Calculated properties

Calculations on Cu$_2$LaGeN (space group #63) with DFT-r2SCAN yield a La 5d partial density of states at the Fermi level per eV per La atom of 0.16, a La 4f partial density of states at the Fermi level per eV per La atom of 0.077, a Cu 3d partial density of states at the Fermi level per eV per Cu atom of 0.20, a Ge 4s partial density of states at the Fermi level per eV per Ge atom of 0.041, a Ge 4p partial density of states at the Fermi level per eV per Ge atom of 0.67 and a N 2p partial density of states at the Fermi level per eV per N atom of 0.25.